gaseous GaF2(NH2)⁺, doublet, cation of: amidodifluorogallium by ωB97X-D3(BJ) => zero-point energy correction 0.780 eV, ω$_{min}$ (harmonic) 126 cm^-1, highest harmonic vibrational frequency 3525 cm^-1